[r2SCAN+rVV10] B2H6 adsorbed on hydroxylated monoclinic HfO2(001), with 7.6 bridging OH per nm², coverage 0.95 per nm², intact (remark: at best metastable, as a reacted form is lower in r2SCAN+rVV10): shortest bond from adsorbate H to surface Hf = 2.54 Å, largest change in B-H bond length on adsorption = 0.010 Å